We ran HSE06 hybrid DFT on Ba8As4OF2 [I4/mmm, #139] and found that its calculated Eg^dir is 1.21 eV and its bandgap calculated with spin–orbit coupling (SOC) is 1.13 eV. We ran HSE06 hybrid DFT on Li7UO6 [R3, #146] and found that its calculated Eg^dir is 4.03 eV.